1. In(101) in contact with PbWO4(001): r2SCAN+rVV10 (remark: this method failed a lab check: a work of adhesion's change between two substrates) separation work 0.41 J m-2, W_adh (upper limit 2 × metal surface energy) 0.41 J m-2, Young's contact angle 102 degrees
2. Pt(001) in contact with Pb-terminated PbTiO3(100): r2SCAN+rVV10 equilibrium interfacial distance d0 2.21 angstrom
3. Ti2AlN on Si(001): r²SCAN γ_int -0.17 J m-2
4. GeP2Zn [I-42d]: r²SCAN (remark: a coarse k-mesh leaves it low) high-frequency dielectric constant 9.9; vs measured: electronic permittivity = 10.07 (chalcopyrite)
5. Pb/AlAs(110) metal-semiconductor junction: r2SCAN with HSE06 band edges (remark: this method failed a lab check: a barrier's change between two contacts on one III–V crystal; this method failed a lab check: a barrier's change between two nitrides or other such compounds on Si or Ge) ΦBn 1.06 eV, ΦBp 0.93 eV
6. Yb3Si5/ZnS(001) metal-semiconductor junction: r²SCAN γ_int -0.57 J m-2
7. carbon replacing silicon at the interface between ScSi(010) and Si(001), 1.69×10¹⁴ per cm²: r²SCAN (remark: another sort of site lies lower; a lone dopant may differ; an idealized interface; this method failed its lab check) segregation energy relative to bulk silicon -0.57 eV, ΔE_seg (ScSi bulk → interface) -1.30 eV, site energy inside ScSi with respect to that inside Si 0.73 eV
8. Au(111) in contact with MoO3(100): r2SCAN+rVV10 with HSE06 band edges ΦBn 0.41 eV